{"formula": "CsAuH3(100) surface", "sg": "No. 139", "case": "12.5 Å film", "xc": "HSEsol", "calculated E_gap [eV]": 3.95}
{"formula": "Sr2Pd3(110) surface", "sg": "No. 64", "case": "7.2 Å film", "xc": "hybrid DFT (HSE06)", "electronic density of states near the Fermi level (within about 0.2 eV) [states/eV per atom]": 0.295}
{"formula": "Ti3Sn", "sg": "No. 221", "case": "titanium-site copper, 1 in 24", "xc": "DFT (r2SCAN)", "electronic density of states near the Fermi level (within about 0.4 eV) [states/eV per atom]": 1.301}
{"formula": "OsTlCl6", "sg": "R-3m", "case": "neutral Tl vacancy, 32-atom cell", "xc": "BLYP", "remark": "doubtful", "total magnetic moment per cell [μ_B]": 0.001, "largest atomic spin magnetic moment [μ_B]": 1.569}
{"formula": "trirutile nickel tantalate", "xc": "GAM", "calculated maximum bandgap in the neighbourhood of the Fermi energy [eV]": 0.727, "calculated HOMO-LUMO energy gap ΔEHL [eV]": 0.727}
{"formula": "Au3Ag2In", "sg": "P2/m", "case": "(001) surface, 12.8 Å film", "xc": "TM", "remark": "doubtful: the k-mesh, or the interpolation on it, may be too coarse", "electron work function [eV]": 4.42}
{"formula": "blue gold (AuIn2)", "case": "(311) surface, 11.8 Å film", "xc": "MGGAC", "electron work function [eV]": 4.49}
{"formula": "Sr2In2O5", "sg": "No. 12", "xc": "DFT (r2SCAN)", "remark": "doubtful", "direction-averaged hole mass mh (harmonic mean) [m₀]": 1.574}